Crystal & Space group & System & Functional & Result & experiment \\
\hline
KNaZn2P2 & P-3m1 & - & r2SCAN+rVV10 & magnetic moment per atom 0.0 μ_B/atom & - \\
TaOCl2 & P2/m & - & r2SCAN+rVV10 & formation enthalpy -2.1 eV/atom & TaOCl2 (phase not stated): formation enthalpy = -188 kcal/mol (298 K) \\
SiO2: α-quartz with 2 C and 1 N added, and 2 O removed, in charge state +1, structure fcc579 & - & - & PBEsol & ΔE vs. initial structure -5.91 eV & - \\
BaV2O6 & P-31m & - & r2SCAN+rVV10 & magnetic moment per atom 0.0 μ_B/atom & - \\
YPt2B2C & I4/mmm & - & DFT-r2SCAN & magnetic moment per atom 0.0 μ_B/atom & - \\
LaScSi & P4/nmm & - & DFT-PBE & formation enthalpy -0.6 eV/atom & - \\
Rh2SnSi & Pmmn & - & DFT-r2SCAN & ρ_calc 8.90 g/cm3; energy above the convex hull of competing phases -13 meV per atom; cohesive energy per atom 5.40 eV/atom; density of states at the Fermi energy 0.29 per eV per atom & - \\
K3ZnH5 & I4/mcm & - & DFT-r2SCAN & magnetic moment per atom 0.0 μ_B/atom & - \\
monovacancy in HfO2 (CN = 4 site, Δμ(O) = −4.33 eV) & - & - & DFT-HSE06 & E_rel (first electron) 1.35 eV; E_binding 0.000 eV & - \\
BiAl3O6 & P-3 & - & r2SCAN+D4 & ρ_calc 5.62 g/cm3; energy above the convex hull of competing phases 73 meV per atom & - \\
YAgSe2 & Pnma & point defect As(Se) & r2SCAN+rVV10 & width of the acceptor-related luminescence band at room temperature 0.31 eV; Huang–Rhys parameter S of the defect center 14.3 & - \\
20 nm of Si with 4×10²⁰ cm⁻³ As on 1×10¹⁷ cm⁻³ Ga, after 0.006 s at 1250 °C & - & - & r2SCAN solubility by mass action in a pair-diffusion simulation & surface concentration of electrically active dopant 19.0 10¹⁹ cm⁻³ & - \\